Mn3Fe2Ni in P3m1; PBEsol; density of states within about 0.2 eV of the Fermi level 1.245 states/eV per atom; spin polarisation near the Fermi level -2.55 %; shear modulus (Hill average) 146.6 GPa; Young's modulus (Hill average) 368.6 GPa; elastic constant C11 502.4 GPa; elastic constant C12 168.9 GPa